Calculated properties

Calculations on aqueous [Co(HSO4)(H2O)5]²⁺ (octahedral, singlet, ligand bound by 1 sulfuryl O, protonated at sulfuryl O; ligand, in any protonation state: sulfate) with B3LYP-D4/C-PCM with no outer waters yield a Co–O(sulfuryl) bond length of 1.902 Å, a length of the shortest Co–OH₂ bond of 1.910 Å and a longest Co–O(aqua) distance of 1.927 Å.